DFT results

Task: estimate the hybrid DFT (HSE06) result for Al2PSb (I-42d) (-0.8% uniaxial strain along [100]).
Answer: volume 24.4 Å^3/atom